DFT results

Within GGA-PBEsol, BaY₂Hg₄ in Immm, no. 71 is found to have a density of states within about 0.2 eV of the Fermi level of 0.745 states/eV per atom.
CaAg₂GeS₄ in I4̄2m, no. 121 (ε_[001] = -1.5%, uniaxial) was studied in DFT-LDA, where its density of states within about 0.2 eV of the Fermi level equals 0.013 states/eV per atom.
PtPdHgIn in Pmmm, no. 47 (at 4 gigapascals) was studied in GGA-PBEsol, where its density of states within about 0.2 eV of the Fermi level equals 0.432 states/eV per atom and its mean Fermi velocity equals 6.656 10⁵ m/s.
AuNiSn4 in I-4m2 was studied in r²SCAN, where its density of states within about 0.2 eV of the Fermi level equals 0.472 states/eV per atom.
HfS in P6₃/mmc, no. 194 was studied in LAK, where its density of states within about 0.2 eV of the Fermi level equals 0.279 states/eV per atom and its mean Fermi velocity equals 5.489 10⁵ m/s.
Within DFT-LDA, TiCuAl₂ in P4/mmm, no. 123 is found to have a density of states within about 0.2 eV of the Fermi level of 0.537 states/eV per atom and a mean Fermi velocity of 4.152 10⁵ m/s.
Within GGA-PBEsol, LaY₂RhPd₂Al₃ in Amm2, no. 38 (ε_[001] = +1.5%, uniaxial) is found to have a density of states within about 0.2 eV of the Fermi level of 0.674 states/eV per atom.
Ti₂NbSiGe₅ in C2, no. 5 was studied in rev-vdW-DF2, where its density of states within about 0.2 eV of the Fermi level equals 0.340 states/eV per atom.
Pd2Ni2GeTi in P4mm was studied in r²SCAN, where its density of states within about 0.2 eV of the Fermi level equals 0.374 states/eV per atom.
AlSb in R3̄m, no. 166 (at 2 gigapascals) was studied in r²SCAN, where its density of states within about 0.2 eV of the Fermi level equals 0.488 states/eV per atom and its mean Fermi velocity equals 14.51 10⁵ m/s.
In₃Te₂ in R3̄m, no. 166 (at 3 gigapascals) was studied in DFT-LDA, where its density of states within about 0.2 eV of the Fermi level equals 0.325 states/eV per atom.
Cu2Cd3Sn in Cmmm was studied in HSE, where its density of states within about 0.2 eV of the Fermi level equals 0.267 states/eV per atom.